r2SCAN meta-GGA predicts that C substituting for N (next to 3 V) in Al3V3N8 [P-6] (6.25% C) (remark: doubtful: the average over energy may be far from the value at the Fermi level itself, and can even change the other way) has a density of states within about 0.4 eV of the Fermi level of 0.123 states/eV per atom.

GGA-PBE predicts that Ga4AlAs4Sb [Imm2] has a lowest optical phonon at the zone centre (negative if imaginary) of 47.96 cm⁻¹.

GGA-PBE predicts that Pt incorporated on the Sc sublattice in ScFeO₃ [R32] (1/8 substitution) (remark: not the ground state) has a net spin moment of the cell of 39 μB and a largest spin moment on one atom of 4.001 μB.

GGA-PBEsol gives a neutral S vacancy in polydymite (Ni₃S₄) (periodic cell with 28 atoms) a mean outward shift of the defect site's first shell of neighbours of 0.169 Å and a largest shift of a host atom of 0.445 Å.

GGA-PBE gives wurtzite ZnO(101̄0) surface (t_film = 8.5 Å) a surface energy of 0.8 J/m2.

r2SCAN+rVV10 gives a two-dimensional structure of BiSbSeTe₂ [P2₁/m] (2-layer-thick film) an electron affinity of 4.4 eV.

GGA-PBE predicts that a neutral Nb antisite on the Te site (next to 3 W) in NbWTe₄ [P6̄m2] (periodic cell with 24 atoms) has a density of states within about 0.4 eV of the Fermi level of 0.510 states/eV per atom.

r2SCAN+rVV10 predicts that Ga2AsSb [P3m1] has a density of states within about 0.2 eV of the Fermi level of 0.018 states/eV per atom.

GGA-PBE predicts that Ce incorporated on the La sublattice in tetragonal LaC₂ (1/8 substitution) (remark: doubtful) has a density of states within about 0.4 eV of the Fermi level of 0.621 states/eV per atom.

DFT-LDA gives a (001) surface slab of MgMnGe (slab thickness of about 13 Å) a largest spin moment on one atom of 1.874 μB.

r2SCAN+D3(BJ) gives Cd₄Zn₂S₅Se [P1] a computed widest gap near the Fermi level of 1.608 eV and a computed gap between filled and empty levels of 1.608 eV.

GGA-PBE gives PbGeTi2O6 [I4mm] (remark: doubtful: the cell and its end members may not have kept one structure) an energy of mixing from PbTiO3 and GeTiO3 in the P4mm structure of -20.49 meV/atom.

GGA-PBE gives a (100) surface slab of CaN₂ (approximately 9 Å thick, with Mg on the outermost Ca sites) a density of states within about 0.2 eV of the Fermi level of 0.587 states/eV per atom.

r2SCAN+D3(BJ) predicts that BaSi(100) surface [Cmcm] (t_film = 7.4 Å) (remark: doubtful: it includes the strain energy of another functional's geometry) has a surface energy of 1.0 J/m2.

PET-MAD-S 1.6 (machine-learned potential) predicts that the (001) surface of InCl [Cmcm] (13.4 Å film) has a surface energy of 0.2 J/m2.

WC gives L10 FePt(110) surface [P4/mmm] (t_film = 11.4 Å) a net magnetic moment of 1.7 μB/atom.